Calculated properties

chalcopyrite CdSnSb2, wavelength: 555, thickness: 200 by PBEsol => reflectance (555 nm) 41 %, −ε_1/ε_2 at 555 nm 0.00, CIELAB L* 70.4, a* (CIE 1976 L*a*b*) -1, b* -4, CIELAB chroma C*_ab 4